DFT results

LiSc2Pt in Fm-3m, (110) surface plane, 6.9 Å thick film | GGA-PBEsol | surface energy: 1.38 J/m^2
InGaSb2 in P3m1, (11-20) surface plane, 8.9 Å thick film | SevenNet-l3i5 (machine-learned potential) | surface energy: 0.30 J/m^2
Ga3AsBi2 in Imm2, (010) surface plane, 6.5 Å thick film | GGA-PBEsol | surface energy: 0.47 J/m^2
D023 ZrAl3 in I4/mmm, (100) surface, 8.0 Å film | r²SCAN | surface energy: 1.82 J/m^2
InGa4Sb5 in R3m, (11-20) surface plane, 8.9 Å thick film | r²SCAN (remark: doubtful: it includes the strain energy of another functional's geometry) | surface energy: 0.49 J/m^2
rock-salt strontium oxide, (001) surface plane, 10.4 Å thick film | GGA-PBE | surface energy: 0.51 J/m^2
GaAl2PAs2 in Imm2, (010) surface plane, 12.0 Å thick film | RPBE+D3 (remark: doubtful: it includes the strain energy of another functional's geometry) | surface energy: 0.92 J/m^2
rock-salt hafnium nitride, (001) surface plane, 13.5 Å thick film | GGA-PBE (remark: doubtful: it includes the strain energy of another functional's geometry) | surface energy: 1.47 J/m^2
IrCo2 in P-3m1, (11-20) surface plane, 6.6 Å thick film | GGA-PBE | surface energy: 2.42 J/m^2
C54 titanium disilicide, (100) surface plane, 3.6 Å thick film | PET-OMat-S (machine-learned potential) | surface energy: 1.88 J/m^2
GeSi3O8 in Immm, (010) surface plane, 9.1 Å thick film | PET-OMat-S+D3(BJ) (machine-learned potential) | surface energy: 1.58 J/m^2
hexagonal Laves phase HfCr2, (10-10) surface plane, 8.6 Å thick film | r²SCAN | surface energy: 2.83 J/m^2
ZrTi2 in P6/mmm, (10-10) surface plane, 8.1 Å thick film | GGA-PBEsol | surface energy: 2.24 J/m^2
niobium diantimonide in C2/m, (110) surface plane, 6.7 Å thick film | GGA-PBEsol | surface energy: 1.26 J/m^2
ZrTi5N6 in C2/m, (010) surface plane, 9.2 Å thick film | GGA-PBE | surface energy: 2.62 J/m^2
magnesium metagermanate in C2/m, (100) surface plane, 12.4 Å thick film | revPBE (remark: doubtful: it includes the strain energy of another functional's geometry) | surface energy: 0.11 J/m^2